DFT results

DFT-r2SCAN gives Y5Pt3 in P63/mcm, no. 193 a mean Y Bader volume of 17.3 Å³ and a mean Pt Bader volume of 33.9 Å³. r2SCAN+rVV10 gives HgC12N6H8Cl2 in P-1, no. 2 a bulk-to-shear modulus ratio of 2.63, a longitudinal sound velocity v_L of 2.90 km/s, a speed of sound (transverse waves) of 1.46 km/s, an average elastic wave velocity v_m of 1.64 km/s, a θ_D of 216 K and a minimum lattice thermal conductivity κ_min of 0.64 W/m-K. GW (G₀W₀@r2SCAN) gives Na3As-type Li3P a calculated smallest direct band-gap energy E_g,dir of 3.25 eV, a QP weight at the VBM of 0.76 and a Z_CBM of 0.79. r2SCAN+U gives BaZnMn2F8 in P2/m, no. 10 a ΔE_hull of 101 meV/atom and a density ρ of 4.44 g/cm^3.